crystal	symmetry	case	functional	result
Li4Ba2AsP3	Amm2, no. 38	-	DFT (PBEsol)	energy of formation -0.9 eV/atom
ZrS2	-	vanadium-on-zirconium substitution in a sheet, 25% V doping	LDA+U	net spin moment of the cell 1 μB; largest spin moment on one atom 1.249 μB
Sr2Hf3S8	C2/m, no. 12	phosphorus-on-sulfur substitution (PS) (site 2 of 3), 1 out of 16	r2SCAN meta-GGA	substitution energy 2.8 eV
Ga4Al3N3P4	Cm	C substituting for N (next to 4 Al), 1 in 9	DFT (PBEsol)	substitution energy 2.2 eV